bare Ru(0001), band of the W-C stretch of C bonded to O, two Ru and W (mixed with the W-C stretch of C bonded to O and W; one mode per cell) at the reacting site after the step W(CO)5* → W(CO)4* + CO* (earlier: W(CO)6 dissociates at its bond to CO), 1.0 nm² cell; r2SCAN+rVV10 (remark: such values missed their lab check in r2SCAN+rVV10; the product may have lower forms); ω_harm: 449 cm^-1
bare Mo(110), band of the rock of CH3 bonded to three Mo (mixed with the symmetric Mo-C stretch of CH3 bonded to three Mo; the lower in wavenumber of 2 such; one mode per cell) at the reacting site before the step Me* → CH2* + H* (earlier: Me is adsorbed alone), 1.1 nm² cell; rev-vdW-DF2 (remark: such values missed their lab check in r2SCAN+rVV10); ω_harm: 442 cm^-1
cubic zinc telluride, (Cl(Te) + P(Te)) complex, charge 0, Cs symmetry, local vibrational mode: the 3rd highest of 9, mainly a stretch of Zn-P; DFT (r2SCAN); harmonic vibrational wavenumber: 322 cm^-1; vibrational wavenumber in the harmonic approximation using a cell with 64 sites and a single k point: 323 cm^-1
Q³ α-cristobalite SiO2(101) surface (4.9 SiOH nm⁻²), band of the Si-O stretch of O bonded to Hf and Si (mixed with the Hf-O stretch of O bonded to Hf and Si; one mode per cell) at the reacting site after the step O-HfCl3* + tBuOH → O-HfCl2(OtBu)* + HCl (earlier: HfCl4 binds at O-H and loses Cl as HCl), cell covering 1.6 square nanometres; rev-vdW-DF2 (remark: such values missed their lab check in r2SCAN+rVV10; the product may have lower forms); ω_harm: 1007 cm^-1
diamond-cubic Ge (Fd-3m), C on Ge's site next to interstitial H, at the measured lattice, charge 0, C3v symmetry, local vibrational mode: the 2nd highest of 4, a bend or wag of H across its bond to C, 2-fold degenerate; hybrid DFT (HSE06); vibrational wavenumber in the harmonic approximation using a cell with 64 sites and a single k point: 955 cm^-1
cubic calcium difluoride, (F(i) + H(i)) complex, charge 0, C3v symmetry, local vibrational mode: the 3rd highest of 4; HSE06 at r2SCAN's lattice; harmonic vibrational wavenumber: 523 cm^-1
zinc-blende gallium(III) arsenide (F-43m, No. 216), (B(Ga) + Mg(Ga)) complex, charge -1, Cs symmetry, local vibrational mode: the 3rd highest of 6; DFT (r2SCAN); harmonic vibrational wavenumber: 470 cm^-1; vibrational wavenumber in the harmonic approximation using a cell with 64 sites and a single k point: 461 cm^-1; mode wavenumber in the harmonic approximation (defect B as B-10 rather than B-11): 491 cm^-1
zinc-blende ZnS (F-43m, No. 216), H(i), charge +1, C3v symmetry, local vibrational mode: the 2nd highest of 4 found about its light atoms, a bend or wag of H across its bond to S, 2-fold degenerate; RPBE at r2SCAN's lattice; vibrational wavenumber in the harmonic approximation using a cell with 64 sites and a single k point: 408 cm^-1
bixbyite Y2O3(111) hydroxylated to 3.1 bridging OH groups per nm², band of the skeletal bend at Y bonded to six O (mixed with the skeletal bend at Si bonded to three C and O; one mode per cell) at the reacting site after the step O-H* + SiMe3(NMe2) → O-SiMe3* + HNMe2, cell covering 1.9 square nanometres; rev-vdW-DF2 (remark: such values missed their lab check in r2SCAN+rVV10; the product may have lower forms; less sure, as it couples to atoms that were held); ω_harm: 306 cm^-1
wurtzite GaN (P63mc), P on N's site next to a vacancy of N, charge 0, Cs symmetry, local vibrational mode: the 3rd highest of 3, in a phonon gap; DFT (r2SCAN) (remark: its lab check passed, but had no case like this); harmonic vibrational wavenumber: 449 cm^-1
4H-carborundum, defect pair of a carbon-on-silicon antisite and a substitutional vanadium impurity at the silicon site, 4H polytype, charge +1, Cs symmetry, local vibrational mode: the 2nd highest of 6 found about its light atoms, mostly of atoms other than the defect's C, in a phonon gap; DFT (r2SCAN) (remark: its lab check passed, but had no case like this; the defect has a further local mode, which wasn't calculated); harmonic vibrational wavenumber: 706 cm^-1
zinc-blende indium(III) phosphide, (Sn(In) + H(i)) complex, charge 0, C3v symmetry, local vibrational mode: the 2nd highest of 4, a bend or wag of H across its bond to P, 2-fold degenerate; DFT (r2SCAN); harmonic vibrational wavenumber: 773 cm^-1; vibrational wavenumber in the harmonic approximation using a cell with 64 sites and a single k point: 773 cm^-1; harmonic LVM frequency ω after D-for-H substitution at the defect: 556 cm^-1
Si(100)-(2×1) with coadsorbed OH and H (one pair per dimer, all OH along one edge of the dimer row), band of the Hf-O stretch of O bonded to Hf and Si (mixed with the motion of the slab's own bonds; Si-O stretch of O bonded to Hf and Si; one mode per cell) at the reacting site after the step O-H* + Hf(NEtMe)4 → O-Hf(NEtMe)3* + HNEtMe, cell covering 1.2 square nanometres; rev-vdW-DF2 (remark: the product may have lower forms); ω_harm: 455 cm^-1
2H-WS2 (P63/mmc), N on S's site, 2H polytype, at the measured lattice, charge 0, C3v symmetry, local vibrational mode: the highest of 3; hybrid DFT (HSE06); harmonic vibrational wavenumber: 626 cm^-1
clean Al(111) surface, band of the skeletal bend at CH bonded to Al and two C (mixed with the skeletal bend at CH bonded to two C; one mode per cell) at the reacting site after the step RuCp2 → Ru(C5H5)* + C5H5*, cell covering 1.1 square nanometres; rev-vdW-DF2 (remark: such values missed their lab check in r2SCAN+rVV10; the product may have lower forms); ω_harm: 565 cm^-1
Si0.5Ge0.5(100)-(2×1):H (one H bonded to each dimer atom), band of the rock of CH2 bonded to C and N (mixed with the rock of CH3 bonded to C; 2 modes per cell) at the reacting site after the step Si-H* + Hf(NEtMe)4 → Si-Hf(NEtMe)3* + HNEtMe, cell covering 1.2 square nanometres; rev-vdW-DF2 (remark: one random arrangement of the alloy; the product may have lower forms); intensity-weighted centroid of the harmonic frequencies: 778 cm^-1
(NH2 + H)/AlN(10-10) at full coverage (one NH2 atop each surface Al, one H atop each surface N), band of the rock of CH3 bonded to N (mixed with the rock of CH3 bonded to C; the lower in wavenumber of 2 such; 4 modes per cell) at the reacting site after the step N-H* + Hf(NEtMe)4 → N-Hf(NEtMe)3* + HNEtMe, cell covering 0.9 square nanometres; rev-vdW-DF2 (remark: the product may have lower forms); intensity-weighted centroid of the harmonic frequencies: 1086 cm^-1
B4 zinc(II) oxide, (N(O) + N(O)) complex, charge -1, Cs symmetry, local vibrational mode: the highest of 3, shared by the defect's N and N; RPBE at r2SCAN's lattice (remark: its lab check passed, but had no case like this; may lie within the host's longitudinal optical band); harmonic vibrational wavenumber: 613 cm^-1
uncovered hexagonal La2O3(0001), band of the antisymmetric C-H stretch of CH3 bonded to Si (the higher in wavenumber of 2 such; one mode per cell) at the reacting site after the step SiMe3(NMe2) → SiMe3* + NMe2*, cell covering 1.2 square nanometres; DFT-PBEsol (remark: such values missed their lab check in r2SCAN+rVV10; the product may have lower forms); ω_harm: 3043 cm^-1
zinc-blende aluminium arsenide, (C(As) + Te(As)) complex, charge 0, Cs symmetry, local vibrational mode: the 4th highest of 13 found about its light atoms, mostly of atoms other than the defect's C; DFT (r2SCAN) (remark: further local modes may be missing; may lie within the host's longitudinal optical band); harmonic vibrational wavenumber: 417 cm^-1
2H-MoS2 (P63/mmc), C on S's site next to Re on Mo's site, 2H polytype, at the measured lattice, charge -1, Cs symmetry, local vibrational mode: the 2nd highest of 3; RPBE; harmonic vibrational wavenumber: 586 cm^-1
β-Si3N4(0001) surface terminated with 6.0 NH2 and 6.0 NH per nm², band of the scissor of NH2 bonded to Si (5 modes per cell) at the reacting site before the step Ru(dmbd)(CO)3 → Ru(dmbd)(CO)2* + CO (dmbd = 2,3-dimethylbutadiene), cell covering 1.5 square nanometres; DFT-PBEsol (remark: such values missed their lab check in r2SCAN+rVV10); intensity-weighted centroid of the harmonic frequencies: 1445 cm^-1
h-boron nitride, (C(B) + N(B)) complex, at the measured lattice, charge -1, C1 symmetry, local vibrational mode: the only one, mainly a stretch of N-C; RPBE (remark: the structure may be metastable in r2SCAN; may lie within the host's longitudinal optical band); harmonic vibrational wavenumber: 1552 cm^-1
clean Cu(111) surface, gain peak (mostly the antisymmetric deformation of CH3 bonded to N) in the infrared difference spectrum (after less before, reacting groups only, field normal to the surface, 20 cm-1 line width) of the step SiMe3(NMe2) → SiMe3* + NMe2*, cell covering 0.9 square nanometres; r2SCAN+rVV10 (remark: such values missed their lab check in r2SCAN+rVV10; the product may have lower forms); ω_harm: 1485 cm^-1
clean MgO(100) slab, band of the skeletal bend at N bonded to two C and Mg (mixed with the Mg-N stretch of N bonded to two C and Mg; rock of CH3 bonded to N; one mode per cell) at the reacting site after the step SiMe3(NMe2) → SiMe3* + NMe2*, cell covering 1.4 square nanometres; rev-vdW-DF2 (remark: such values missed their lab check in r2SCAN+rVV10; the product may have lower forms); ω_harm: 482 cm^-1
OH-covered monoclinic HfO2(-111) (2.3 terminal OH nm⁻², 2.3 bridging OH nm⁻²), band of the O-H stretch of hydrogen-bonded OH bonded to two Hf (the highest in wavenumber of 3 such; one mode per cell) at the reacting site after the step O-H* + TiCl4 → O-TiCl3* + HCl, cell covering 1.3 square nanometres; r2SCAN+rVV10 (remark: such values missed their lab check in r2SCAN+rVV10; the product may have lower forms); ω_harm: 3588 cm^-1; harmonic band position after H → D exchange: 2612 cm^-1
zinc-blende ZnSe, (Cl(Se) + H(i)) complex, charge 0, C2v symmetry, local vibrational mode: the 2nd highest of 4, a bend or wag of H across its bonds to Zn and Zn; DFT (r2SCAN); harmonic vibrational wavenumber: 797 cm^-1; vibrational wavenumber in the harmonic approximation using a cell with 64 sites and a single k point: 801 cm^-1; harmonic LVM frequency ω after D-for-H substitution at the defect: 572 cm^-1; ν̃_harm (³⁵Cl → ³⁷Cl at the defect's Cl): 797 cm^-1
amorphous InGaZnO4 with 6.9 OH per nm², band of the bend of OH bonded to two Zn (mixed with the twist of SiH2 bonded to two O; torsion of OH bonded to Si; the higher in wavenumber of 2 such; one mode per cell) at the reacting site after the step O-SiH2(NEt2)* + H2O → O-SiH2(OH)* + HNEt2 (earlier: SiH2(NEt2)2 binds at O-H and loses NEt2 as HNEt2), 1.2 nm² cell; DFT-PBEsol (remark: such values missed their lab check in r2SCAN+rVV10; one small patch, and a learned potential made the glass; the product may have lower forms); ω_harm: 812 cm^-1
α-Al2O3 (R-3c), C on O's site next to Zn on Al's site, charge +2, C1 symmetry, local vibrational mode: the highest of 2; PBEsol at r2SCAN's lattice (remark: its lab check passed, but had no case like this); harmonic vibrational wavenumber: 1016 cm^-1
In0.5Ga0.5P(001)-(2×2):H, band of the P-H stretch of PH bonded to Ga, In and P (one mode per cell) at the reacting site before the step Zn(CH3)2(g) + H* → ZnCH3* + CH4(g) (at a surface P atom; with one H on each dimer), cell covering 1.3 square nanometres; r2SCAN+rVV10; ω_harm: 2398 cm^-1; anharmonic frequency (Morse estimate): 2305 cm^-1; harmonic band position after H → D exchange: 1723 cm^-1
m-zirconium oxide, (C(O) + Si(Zr)) complex, charge -2, at a 4-fold site of O, C1 symmetry, local vibrational mode: the highest of 2, shared by the defect's Si and C; RPBE at r2SCAN's lattice (remark: its lab check passed, but had no case like this; the structure may be metastable in r2SCAN); harmonic vibrational wavenumber: 856 cm^-1